Computed values

The reaction O-H* + TiI4 → O-TiI3* + HI on SiOCH, modeled as methylated amorphous SiO$_2$ with 2.8 Si-CH$_3$ and 1.4 OH per nm² (surface cell area 1.45 nm²) was studied in optB88-vdW//r2SCAN+rVV10 (remark: r2SCAN+rVV10 missed its lab check on barriers; one patch of a glass that a learned potential made; the slab may have a lower form), where its activation barrier (from the adsorbed state) equals 0.52 eV and its transition-state energy (relative to the separated reactants) equals -0.27 eV.
Within rev-vdW-DF2//r2SCAN+rVV10, the etch step (*Si)2(*SiF)SiF + HF(g) → (*Si)2SiF2 + *SiHF (HF breaking the Si-Si dimer bond) on Si(100)-(2×1):F with one F on each dimer atom (1.18 nm² supercell) (remark: r2SCAN+rVV10 missed its lab check on barriers) is found to have an activation barrier (from the adsorbed state) of 1.35 eV, a transition-state energy (relative to the separated reactants) of 1.11 eV, a reverse barrier of 2.58 eV and an overall barrier (largest rise from any state to a later one) of 1.35 eV.